Calculated properties

InGaZnO₄ in a low-density amorphous state at 5.24 g/cm³, In atom (with a share of the trapped electrons; neighbours O at 2.10, 2.13 and 2.25 Å; nearest metal In at 3.03 Å; 3.24 Å from the defect) at an O vacancy holding one H (charge -1; as H on metal; the missing O was bonded to 2 Ga and 2 Zn; nearest metals Ga at 1.8 Å, Zn at 2.5 Å, Ga at 2.9 Å, In at 3.3 Å and Zn at 3.5 Å)
functional: DFT-r2SCAN
remark: a learned potential made the glass; it may ionize in a larger cell; metals trap two of the electrons, and in HSE06 such forms are almost never as stable as charge +1; includes a lasting rearrangement of the glass
number of s electrons gained within the atom's sphere on introducing the defect: 0.22